Computed values

formula  case  theory  remark  result
amine-functionalized monoclinic HfO$_{2}$(001) bearing 3.8 bridging NH$_{2}$ and 3.8 bridging OH groups per square nanometer  surface Hf atom (bonded to 5 O and N, and to P of the adsorbate; 1.3 Å below the adsorbate-free surface's top heavy atom) beside intact adsorbed PH3, areal coverage of 0.95 per square nanometer  PBEsol ΔSCF on r2SCAN+rVV10 geometries  its lab check passed, but had no case like this; the surface is metastable, as it has a lower form; less sure for a transition metal in a compound  core-level Hf 4f7/2 binding-energy shift (relative to the substrate's own line) -0.21 eV
a-SiO$_{2}$ functionalized with OH at 4.1 groups/nm²  Hf atom (bonded to 4 O, and to O of the surface) of intact adsorbed Hf(OiPr)4, areal coverage of 0.34 per square nanometer  HSE06 ΔSCF on r2SCAN+rVV10 geometries  not checked against measurements; one small patch, and a learned potential made the glass; the surface is metastable, as it has a lower form; at best metastable, as a reacted form is lower; less sure for a transition metal in a compound  core-level Hf 4f7/2 binding-energy shift (relative to Hf bonded to 4 O in gaseous Hf(OiPr)4) 0.18 eV
uncovered, distorted (100) face of TaN in its cubic phase  Hf atom (bonded to 4 N, and to N of the surface) of intact adsorbed Hf(NMe2)4, areal coverage of 0.65 per square nanometer  r2SCAN ΔSCF on r2SCAN+rVV10 geometries  not checked against measurements; the thin slab distorts; the surface is metastable, as it has a lower form; the slab is probably too thin, so it may be 0.4 eV off; less sure for a transition metal in a compound  core-level Hf 4f7/2 binding-energy shift (relative to Hf bonded to 4 N in gaseous Hf(NMe2)4, after adding the adsorbate-free surface's work function) -0.99 eV; initial-state part of the Hf 4f7/2 shift (relative to Hf bonded to 4 N in gaseous Hf(NMe2)4, after adding the adsorbate-free surface's work function) 1.67 eV; final-state (screening) part of the Hf 4f7/2 shift (relative to Hf bonded to 4 N in gaseous Hf(NMe2)4, after adding the adsorbate-free surface's work function) -2.66 eV
surface-hydroxylated m-ZrO$_{2}$($\bar{1}$11) (4.5 OH_br/nm²)  Hf atom (in C6H17HfN2O; bonded to 2 N and O, and to 2 O of the surface) of the adsorbed product of the step O-Hf(NEtMe)3* + H2O → O-Hf(NEtMe)2(OH)* + HNEtMe (earlier: Hf(NEtMe)4 binds at O-H and loses NEtMe as HNEtMe), areal coverage of 0.75 per square nanometer  HSE06 ΔSCF on r2SCAN+rVV10 geometries  not checked against measurements; the product may have lower forms; less sure for a transition metal in a compound  core-level Hf 4f7/2 binding-energy shift (relative to Hf bonded to 4 N in gaseous Hf(NEtMe)4) 0.18 eV
bare Pt(111)  Hf atom (bonded to 3 N and 5 C) of intact adsorbed HfCp(NMe2)3, coverage 0.94 per nm²  RPBE ΔSCF on r2SCAN+rVV10 geometries  not checked against measurements; less sure for a transition metal in a compound  core-level Hf 4f7/2 binding-energy shift (relative to Hf bonded to 3 N and 5 C in gaseous HfCp(NMe2)3, after adding the adsorbate-free surface's work function) 1.31 eV
clean (111) surface of Cu$_{2}$O  Hf atom (in C13H17HfO; bonded to O and 10 C, and to O of the surface) of reacted Hf(MeCp)2Me(OMe) (split into C13H17HfO (on O) and CH3 (on Cu)), areal coverage of 0.81 per square nanometer  PBEsol ΔSCF on r2SCAN+rVV10 geometries  not checked against measurements; another termination may be more stable; the surface is metastable, as it has a lower form; includes a rearrangement of the slab; other products may be lower; less sure, as electrons probably drifted into a level that the hole pulls down; less sure for a transition metal in a compound  core-level Hf 4f7/2 binding-energy shift (relative to Hf bonded to O and 11 C in gaseous Hf(MeCp)2Me(OMe)) 0.60 eV
Ru(0001), with a full layer of H in fcc hollows  Hf atom (in a molecule with no bond to the surface; bonded to 4 O) of intact adsorbed Hf(OMe)4, coverage 0.99 per nm²  r2SCAN ΔSCF on r2SCAN+rVV10 geometries  not checked against measurements; the hole is probably overscreened in this small cell; less sure for a transition metal in a compound  core-level Hf 4f7/2 binding-energy shift (relative to Hf bonded to 4 O in gaseous Hf(OMe)4, after adding the adsorbate-free surface's work function) -0.40 eV; final-state (screening) part of the Hf 4f7/2 shift (relative to Hf bonded to 4 O in gaseous Hf(OMe)4, after adding the adsorbate-free surface's work function) -1.25 eV
pristine W(110)  Hf atom (bonded to 4 N) of intact adsorbed Hf(NEtMe)4, areal coverage of 0.67 per square nanometer  r2SCAN ΔSCF on r2SCAN+rVV10 geometries  not checked against measurements; less sure for a transition metal in a compound  core-level Hf 4f7/2 binding-energy shift (relative to Hf bonded to 4 N in gaseous Hf(NEtMe)4, after adding the adsorbate-free surface's work function) -0.05 eV; initial-state part of the Hf 4f7/2 shift (relative to Hf bonded to 4 N in gaseous Hf(NEtMe)4, after adding the adsorbate-free surface's work function) 2.31 eV; final-state (screening) part of the Hf 4f7/2 shift (relative to Hf bonded to 4 N in gaseous Hf(NEtMe)4, after adding the adsorbate-free surface's work function) -2.36 eV
bare β-Si3N4(0001)  Hf atom (in C11H22HfN3; bonded to 3 N and 5 C, and to N of the surface) of reacted HfCp(NMe2)3 (split into C11H22HfN3 (on N and Si) and H (on N)), coverage 0.67 per nm²  HSE06 ΔSCF on r2SCAN+rVV10 geometries  not checked against measurements; the surface is metastable, as it has a lower form; other products may be lower; less sure for a transition metal in a compound  core-level Hf 4f7/2 binding-energy shift (relative to Hf bonded to 3 N and 5 C in gaseous HfCp(NMe2)3) 1.70 eV